First-principles data

ThPd2Si2 in I4/mmm, +1.6% equibiaxial strain in (001)
functional: LAK
calculated band gap: 0.0 eV

TiPdTe2S2 in P2/m
functional: AM05
calculated band gap: 0.0 eV

W3MoSe6Te2 in P3m1, -0.75% equibiaxial strain in (0001)
functional: GLLB-SC
mean electron mass: 0.52 m_e

rhombohedral Al4C3, -1.2% [1-100] uniaxial strain
functional: GGA-PBE
hole mass (harmonic mean over directions): 0.702 m_e
energy relative to the unstrained cell: 1.482 meV/atom
uniaxial stress, positive in tension: -3.381 GPa